Calculated properties

compound  system  method  remark  C_Q (e²qQ/h) of ¹⁷O [MHz]
amorphous In2O3  O atom (bonded to 4 In; to 3 In without the defect; 2.67 Å from the defect) at interstitial H (charge -1; as H on metal; nearest metals In at 2.0 Å, In at 2.0 Å, In at 2.6 Å, In at 2.8 Å and In at 3.4 Å)  LAK on r2SCAN geometries  such values missed their lab check; a learned potential made the glass; usually not the lowest form at this charge  1.81
amorphous In-Zn-O with In:Zn = 1:3  O atom (bonded to 1 In and 4 Zn; 3.02 Å from the defect) at an O vacancy (charge 0; the missing O was bonded to 2 In and 2 Zn; nearest metals Zn at 1.5 Å, In at 1.9 Å, In at 2.4 Å, Zn at 2.6 Å and Zn at 3.0 Å)  LAK on r2SCAN geometries  such values missed their lab check; a learned potential made the glass; it may ionize in a larger cell; includes a lasting rearrangement of the glass; the sign means little, as η is near 1  -3.32
amorphous InGaZnO_x (In/Ga/Zn molar ratio 1/1/2)  O atom (bonded to 1 In, 1 Ga and 1 Zn; 3.53 Å from the defect) at an O vacancy (charge 0; the missing O was bonded to 2 In and 2 Zn; nearest metals Zn at 1.7 Å, In at 1.8 Å, In at 2.5 Å, Zn at 2.6 Å and Zn at 3.5 Å)  HSE06 on r2SCAN geometries  such values missed their lab check; a learned potential made the glass  5.27
amorphous InGaZnO_x (In/Ga/Zn molar ratio 3/1/1)  O atom (bonded to 1 In, 1 Ga and 1 Zn; 2.92 Å from the defect) at an O vacancy holding one H (charge +1; as H on metal; the missing O was bonded to 1 In and 3 Zn; nearest metals Zn at 2.0 Å, Zn at 2.1 Å, Zn at 2.4 Å, In at 2.5 Å and In at 3.0 Å)  LAK on r2SCAN geometries  such values missed their lab check; a learned potential made the glass  4.24